DFT results

Within HSE06 hybrid DFT, Cu<sub>2</sub>MgGeTe<sub>4</sub> (space group I-42m) is found to have a calculated E<sub>g</sub> (direct) of 1.01 eV, a ρ<sub>calc</sub> of 5.32 g/cm^3 and a decomposition energy ΔE<sub>d</sub> (compound minus competing phases) of 5 meV per atom.
BaPr<sub>2</sub>PdO<sub>5</sub> (space group P4/mbm) was studied in HSE06 hybrid DFT (remark: without spin-orbit coupling), where its smallest HSE06 direct gap between the first and second conduction bands near the band edge (up to 5 eV) equals 0.00 eV.